formula; space group; method; result
Li₄CuWO₆ (lithium copper tungsten oxide); C2; hybrid DFT (HSE06); "calculated direct gap Eg^dir 3.48 eV; calculated electronic band gap Eg with SOC included 3.40 eV"
Cs₂AgBaBr₅ (cesium silver barium bromide); Cmc2₁; r2SCAN+rVV10; "average atomic basin volume of cesium from Bader analysis 38.1 Å3; average atomic basin volume of silver from Bader analysis 24.6 Å3; average atomic basin volume of barium from Bader analysis 28.4 Å3; average atomic basin volume of bromine from Bader analysis 42.6 Å3"
elpasolite Cs₂KInF₆; -; r2SCAN shifted to the HSE06 gap; "direct optical absorption onset E_onset at 10 μm⁻¹ 8.65 eV; α_direct at λ = 589 nm 0.00 per μm; maximum theoretical PV efficiency for a 0.5-micrometer-thick absorber (direct absorption only) 0.0 %"
CuNbO₃ (copper niobium oxide); P2₁/c; DFT (r2SCAN); "rigidity modulus 52.5 GPa; Young's modulus (Y) 144 GPa; Poisson coefficient 0.37; theoretical density 6.14 g/cm³; bulk modulus (K) 181 GPa; universal anisotropy factor AU 0.72"
intermetallic HfIrGa; Pnma; DFT (r2SCAN); "reflectivity at 450 nm 50 %; reflectivity at 550 nm 45 %; reflectivity at 633 nm 49 %; reflectivity at 650 nm 50 %"
intermetallic Ti₂VGa; P4₂/mmc; DFT (r2SCAN); "⟨q_Bader⟩(Ti) 0.71 e; ⟨q_Bader⟩(V) 0.17 e; ⟨q_Bader⟩(Ga) -1.59 e"
LaCeHgO₂ (lanthanum cerium mercury oxide); I4mm; DFT (r2SCAN); magnetic moment per atom 0.26 Bohr magnetons per atom
Ti₄NbNi₄P₄ (titanium niobium nickel phosphide); I4/m; DFT (r2SCAN); "Vzz(Ti) -2.41 ×10²¹ V/m²; titanium electric field gradient (EFG) asymmetry parameter 0.06; size of the Ti NMR quadrupolar coupling CQ 14.4 MHz; highest zero-field quadrupole resonance frequency of the Ti nuclei 3.08 MHz; Vzz(Nb) -1.62 ×10²¹ V/m²; niobium electric field gradient (EFG) asymmetry parameter 0.00"
ScZrCd6; P-6m2; DFT (r2SCAN); "width of the hyperbolic region 0.00 eV; ⟨ε2^inter⟩ (800–2500 nm) 39"
Cs₂KZrF₆ (cesium potassium zirconium fluoride); R3̄; hybrid DFT (HSE06); calculated VBM–CBM gap 1.88 eV
Ba1 Cl6 Li1 Sb1; P312; r2SCAN + spin-orbit coupling; "spin-orbit-induced spin splitting in the valence band 0.00 meV; spin-orbit-induced spin splitting in the conduction band 340 meV"
intermetallic Co₂CuAl₃; P4/mmm; DFT (r2SCAN); "Drude plasma energy ħΩ_p 4.18 eV; Fermi-surface rms average of vF 5.83 ×10⁵ m/s; interconnect figure of merit ρλ 17.1 ×10⁻¹⁶ Ω m²; minimum plasma energy ħω_p 4.02 eV; Drude plasma energy (maximum over directions) 4.26 eV; ρλ along the most favorable axis 16.5 ×10⁻¹⁶ Ω m²"
intermetallic La₄Sn; Imma; DFT (r2SCAN); "NN La–La separation 3.17 angstrom; minimum La–Sn interatomic distance 3.51 angstrom"
Cu1 K1 Pu1 S2 Te1; P2₁/m; r2SCAN+rVV10; centroid of the occupied S 3p PDOS (EF = 0) -2.93 eV
intermetallic Y₃NbAl₈; R3m; DFT (r2SCAN); "CIELAB lightness 81; colour parameter a* 0.00; b* coordinate in CIELAB colour space 2; CIELAB chroma C* 2"
Cs₃Rb₂InBr₆ (cesium rubidium indium bromide); C2/m; r2SCAN+rVV10; "average atomic basin volume of cesium from Bader analysis 40.4 Å3; average atomic basin volume of rubidium from Bader analysis 29.7 Å3; average atomic basin volume of indium from Bader analysis 34.3 Å3; average atomic basin volume of bromine from Bader analysis 47.1 Å3"
C₃₀H₁₄F₁₀; P1̄; r2SCAN+rVV10; "energy above the convex hull 321 meV/atom; cohesive energy Ec 5.38 eV per atom; theoretical density 1.73 g/cm³"
intermetallic Mg₂Pd₅Au₅; C2/m; DFT (r2SCAN); "rigidity modulus 47.8 GPa; Young's modulus (Y) 130 GPa; Poisson coefficient 0.35; theoretical density 13.4 g/cm³; bulk modulus (K) 148 GPa; universal anisotropy factor AU 0.74"
intermetallic Y₂TaIr₄Ga₃; P4̄m2; DFT (r2SCAN); cell volume per atom 18.4 A^3/atom
Ca₂Pd₃P (calcium palladium phosphide); R3̄m; DFT (r2SCAN); cell volume per atom 17.9 A^3/atom
intermetallic SrY₄In₅; P4/mmm; DFT (r2SCAN); "Drude plasma energy ħΩ_p 3.53 eV; Fermi-surface rms average of vF 4.79 ×10⁵ m/s; interconnect figure of merit ρλ 22.5 ×10⁻¹⁶ Ω m²; minimum plasma energy ħω_p 2.62 eV; Drude plasma energy (maximum over directions) 3.91 eV; ρλ along the most favorable axis 18.1 ×10⁻¹⁶ Ω m²"
At1 O6 Rh1 Sr1; P312; r2SCAN + spin-orbit coupling; "spin-orbit-induced spin splitting in the valence band 25 meV; VB spin-splitting coefficient α 0.29 eV Å; spin-orbit-induced spin splitting in the conduction band 13 meV; conduction-band spin-splitting constant α 0.13 eV Å"
intermetallic CaAgTl; P6̄m2; DFT (r2SCAN); "unscreened Drude plasma energy 5.23 eV; minimum principal-axis bare plasma energy ħω_p,min 4.76 eV; lowest volume plasmon energy Ep 1.90 eV; transparency window width above the plasmon energy 0.00 eV; negative of the ratio of the real to the imaginary part of the permittivity at 633 nm 0.77; solar absorptance at zero transmittance 34 %"
La2PdZn3Al4; P-4m2; DFT (r2SCAN); "real part of the dielectric function at 633 nm -2.9; imaginary permittivity ε″ at 633 nm 24"
Sr₂Pt₅B₄ (strontium platinum boride); C2/m; DFT (r2SCAN); "real part of the dielectric function at 633 nm 2.7; imaginary permittivity ε″ at 633 nm 15"
Lu2 Mn1 O2 Se2; P4̄m2; DFT (r2SCAN); "density of states effective mass for electrons 1.8 m₀; effective density of states for electrons at T = 300 K 6.2e+19 cm^-3; separation between the lowest conduction band and the next one of the same spin 0.10 eV; hole effective mass mp* 1.1 m₀; hole DOS mass mdh 2.2 m₀; effective density of states in the valence band at 300 K 8.5e+19 cm^-3"
LiMnVO₄ (lithium manganese vanadium oxide); Cmcm; r2SCAN+U; "size of the Mn NMR quadrupolar coupling CQ 14.0 MHz; highest zero-field quadrupole resonance frequency of the Mn nuclei 4.08 MHz; Vzz(V) 2.03 ×10²¹ V/m²; vanadium electric field gradient (EFG) asymmetry parameter 0.35; size of the V NMR quadrupolar coupling CQ 2.55 MHz; highest zero-field quadrupole resonance frequency of the V nuclei 0.540 MHz"
SrP5; P21/m; DFT (r2SCAN); bulk modulus B 38 GPa
Tl₂Ag₂US₄ (thallium silver uranium sulfide); C2/m; hybrid DFT (HSE06); calculated direct gap Eg^dir 2.08 eV
Pb₂BiFeO₆ (lead bismuth iron oxide); C2/m; r2SCAN+U shifted to the HSE06 gap; "real part of the refractive index for E ∥ b at 589 nm 2.83; RI at 589 nm (21° from the c axis) 2.92; refractive index n at 57° from [100] (λ = 589 nm) 3.07"
LaNb3O9; C2/m; DFT (r2SCAN); bulk modulus (K) 181 GPa
HfVInC (hafnium vanadium indium carbide); P6̄m2; DFT (r2SCAN); density of states at the Fermi level 0.33 per eV per atom